crystal	space group	case	method	remark	result
adsorbed layer of CH₃O on Si-terminated C54-TiSi₂(111)	-	lateral cell area: 1.36 nm²	r2SCAN+rVV10//rev-vdW-DF2	not checked against measurements; the surface itself rearranges	average formation energy per adsorbate at a coverage of 2.9 nm⁻², relative to gas-phase CH₄, H₂O and H₂ 0.01 eV; average formation energy per adsorbate at a coverage of 5.9 nm⁻², relative to gas-phase CH₄, H₂O and H₂ 0.03 eV; average formation energy per adsorbate at a coverage of 7.3 nm⁻², relative to gas-phase CH₄, H₂O and H₂ 0.06 eV; average formation energy per adsorbate at a coverage of 8.1 nm⁻², relative to gas-phase CH₄, H₂O and H₂ 0.09 eV; average formation energy per adsorbate at a coverage of 8.8 nm⁻², relative to gas-phase CH₄, H₂O and H₂ 0.12 eV
rs-MgO	-	coherent (001) epitaxy on NbN, no misfit relaxation, film symmetry I4/mmm	HSE06 on r2SCAN+rVV10 geometries	not checked against measurements	calculated energy band gap 5.8 eV
TiN(100) (clean surface)	-	surface Ti atom (bonded to 5 N, and to O of the adsorbate; 0.5 Å above the adsorbate-free surface's top heavy atom) beside the adsorbed product of the step RuO4 → RuO3* + O*, adsorbed at a surface density of 0.86 × 10¹⁴ per cm²	PBEsol ΔSCF on r2SCAN+rVV10 geometries	its lab check passed, but had no case like this; may be in another magnetic state; its calibration, in a metal, may not carry over; the product may have lower forms	Fermi-referenced Ti 2p3/2 XPS binding energy calibrated to a single measured peak 454.78 eV
interstitial O at the asymmetric 48.9° Σ51 (1 4̄ 0)/(1̄0 2̄ 7) grain boundary in bcc Mo	-	121 sites prescreened with a machine-learned potential, this one at rank 49 from the most stable, 0.81 solute atoms per square nanometre	LAK + Landauer transport	the same calculation in r2SCAN missed its lab check on pure metals' clean boundaries	solute-induced increase in specific grain boundary resistance -0.010 fΩ m²; area-specific resistance 1.06 fΩ m²; average probability that an electron coming from the (1 4̄ 0) grain is reflected 56.3 %; average probability that an electron coming from the (1̄0 2̄ 7) grain is reflected 54.2 %; areal Landauer conductance 0.5230 ×10¹⁵ S/m²
Si	Fd-3m	recoiling Si atom, bonded to 4 Si, 144-atom cell at 0 K, kicked along [-0.17 -0.23 1], 39° from pointing at a bonded neighbour, on a line that passes 1.5 Å from the Si atom 1.8 Å ahead, one trajectory after a recoil of 20.6 eV	PBEsol on r2SCAN geometries	not checked against measurements	excess potential energy ΔE_pot over the pristine lattice at the trajectory's highest-energy snapshot 14.75 eV
hydroxylated monoclinic HfO2(-111), with 2.3 terminal OH and 2.3 bridging OH per nm²	-	Si atom (in C4H12NSi; bonded to N and 2 C, and to O of the surface) of the adsorbed product of the step O-H* + SiMe2(NMe2)2 → O-SiMe2(NMe2)* + HNMe2, coverage 0.76 per nm²	r2SCAN ΔSCF on r2SCAN+rVV10 geometries	its lab check passed, but had no case like this; the product may have lower forms	EB(Si 2p3/2) (adsorbate-free surface E_vac = 0, calibrated to one experimental line) 106.02 eV
alpha-quartz SiO₂	-	B_Si–N_O center, charge +1, spin 1/2, about C1 symmetry, nucleus: O with 1 N at 1.33 Å and 1 Si at 1.75 Å, 1.33 Å from the atom with the most spin	DFT-HSE06	-	¹⁷O isotropic hyperfine coupling constant -37.1 MHz; uniaxial hyperfine constant b of the oxygen-17 nucleus (A∥ = a + 2b) -48.8 MHz; e²qQ/h for ¹⁷O -12.9 MHz; quadrupolar asymmetry parameter ηQ 0.52; Voronoi spin population of the atom 0.263 electrons; s-orbital spin population in the atom's PAW sphere 0.006 electrons
RuAl(110) (clean surface)	-	N atom (bonded to 2 C and Si) of intact adsorbed SiH3(NEt2), adsorbed at a surface density of 1.00 × 10¹⁴ per cm²	r2SCAN ΔSCF on r2SCAN+rVV10 geometries	its lab check passed, but had no case like this; at best metastable, as a reacted form is lower	Fermi-referenced N 1s XPS binding energy calibrated to a single measured peak 398.59 eV
Y₃Pd₂	R3̄, no. 148	-	DFT-r2SCAN	a lower, magnetic state may exist	a-axis length of the hexagonal cell 8.771 Å; c-axis length of the hexagonal unit cell 16.571 Å
aluminum-doped Hf₀.₅Zr₀.₅O₂ in the polar Pca2_1 phase, Al on 6.25% of cation sites with compensating V_O on 1.56% of O sites	-	epitaxially strained to the (111) plane of the polar phase at 0% biaxial strain, in its own lowest-energy orientation, single Hf₁₅Zr₁₅Al₂O₆₃ SQS	DFT-PBEsol	not checked against measurements	pseudocubic short-axis length 5.017 Å; intermediate-length cell edge in the pseudocubic setting 5.036 Å; longest pseudocubic lattice parameter 5.233 Å
gas-phase dissociation AlMe(NEtMe) → AlMe + NEtMe	-	-	CCSD(T)//ωB97X-D3(BJ)	not checked against measurements	D_0 2.37 eV
a shorted capacitor of tetragonal (P4mm) PbTiO3 (001) between SrO-ended SrRuO3(001) electrodes	-	17 cation planes thick, ending in TiO2, at -1% biaxial strain, cubic perovskite SrRuO3 strained to fit the film, abrupt single-domain model, planes counted from the interface that the polarization points away from	r2SCAN+rVV10	not checked against measurements	out-of-plane polar cation–anion displacement in cation layer 13 0.21 Å; out-of-plane polar cation–anion displacement in cation layer 14 0.23 Å; out-of-plane polar cation–anion displacement in cation layer 15 0.21 Å; out-of-plane polar cation–anion displacement in cation layer 16 0.24 Å; out-of-plane polar cation–anion displacement in cation layer 17 0.17 Å
AlAs	F-43m	slip by 1/2[1-10] on (111), in the shuffle set	HSE06 on r2SCAN geometries	not checked against measurements	γ_usf with in-plane atomic positions held fixed and relaxation along the plane normal 1240 mJ/m²
sapphire (Al₂O₃)	-	As_Al, charge +1, spin 1/2, about C3 symmetry, nucleus: O with 4 Al at 1.86 to 1.98 Å, 4.17 Å from the atom with the most spin, mean of 3 alike	r2SCAN on HSE06 geometries	this charge is never the stable one; in a test radical the isotropic part was over 25% off the all-electron value	¹⁷O isotropic hyperfine coupling constant -4.98 MHz; uniaxial hyperfine constant b of the oxygen-17 nucleus (A∥ = a + 2b) -1.18 MHz
a 2-atom Sb cluster on monolayer WSe2	-	unreacted with the surface	HSE06+D3(BJ)//r2SCAN+rVV10	the same calculation in r2SCAN+rVV10 missed its lab check	energy of the heaped or upright form less the flat-lying form 0.16 eV
InP	-	N_P–V_P center, defect charge +3, Cs point symmetry	HSE06 at r2SCAN's lattice	-	d_min(N–In) at the defect (64-atom host supercell, 1 k-point) 2.151 Å